When the (11-20) face of Li$_2$ClI (space group R-3m, #166) (t$_{film}$ = 10.0 Å) is calculated with RPBE, the electron affinity χ is 1.76 eV. When a neutral Se monovacancy (site 1 of 6) in a sheet of Bi$_3$SbSe$_6$ (20-atom supercell) is calculated with PBE+D3(BJ) (remark: doubtful), the electron affinity χ is 4.66 eV. We ran GGA-PBE on the (010) surface of In3GaN4 (space group Cm) (5.2 Å film) and found that its electron affinity χ is 4.78 eV. When the (100) face of Cd$_2$MgSe$_3$ (cadmium magnesium selenide) (space group I-4m2, #119) (t$_{film}$ = 10.7 Å) is calculated with PBE+D3(BJ), the electron affinity χ is 4.14 eV. We ran GGA-PBEsol on the (11-20) face of wurtzite GaAs (space group P6$_3$mc, #186) (t$_{film}$ = 10.0 Å) and found that its electron affinity χ is 3.92 eV. When GaAs (zincblende, F-43m) is measured, the electron affinity is 4.1 eV (300 K). When a 2D form of Ge$_2$SSe (space group Pmc2$_1$, #26) (1 ML) is calculated with r²SCAN, the electron affinity χ is 3.27 eV. We ran r²SCAN on the (110) face of zircon (ZrSiO$_4$) (t$_{film}$ = 9.4 Å) and found that its electron affinity χ is 3.42 eV. When Sn substituting for B in a sheet of BN (1 in 16) is calculated with GGA-PBEsol (remark: doubtful), the electron affinity χ is 4.78 eV. We ran GGA-PBE on the (100) face of Sr$_2$ZrTiO$_6$ (strontium zirconium titanium oxide) (space group I4/m, #87) (t$_{film}$ = 5.6 Å) and found that its electron affinity χ is 1.69 eV. When the (001) surface of SnGeO4 (space group P-421m) (6.1 Å film) is calculated with HSE, the electron affinity χ is 6.17 eV. When the (110) face of Pb$_2$SSe (space group P4/mmm, #123) (t$_{film}$ = 6.0 Å) is calculated with DFT-LDA, the electron affinity χ is 3.36 eV. We ran GGA-PBE on the (010) face of HfSnO$_4$ (hafnium tin oxide) (space group P2$_1$/m, #11) (t$_{film}$ = 5.2 Å) and found that its electron affinity χ is 4.19 eV. When the (11-20) face of CdZnTe$_2$ (cadmium zinc telluride) (space group P3m1, #156) (t$_{film}$ = 11.0 Å) is calculated with r2SCAN+D3(BJ), the electron affinity χ is 3.48 eV. We ran MS2 on a 2D form of Ga$_2$TeSe (remark: doubtful) and found that its electron affinity χ is 4.06 eV. When a 2D form of ZrHf$_2$S$_3$Se$_3$ is calculated with GGA-PBE, the electron affinity χ is 5.10 eV. When the (001) face of orthorhombic Ca$_3$NAs (t$_{film}$ = 10.0 Å) is calculated with GGA-PBEsol, the electron affinity χ is 1.59 eV.